First-principles data

Compound, Theory, Remark, Minimum energy thermochemically required for the reaction at 0 K [eV]
"dissociative electron ionization of gaseous Sn(allyl) to Sn⁺, an allyl radical and 2 electrons", r²SCAN-D4//ωB97X-D3(BJ), not checked against measurements, 9.26
CHClBr⁺ formation from gas-phase CH2ClBr (e⁻ + CH2ClBr → CHClBr⁺ + H + 2e⁻), PBE0-D3(BJ)//ωB97X-D3(BJ), -, 12.13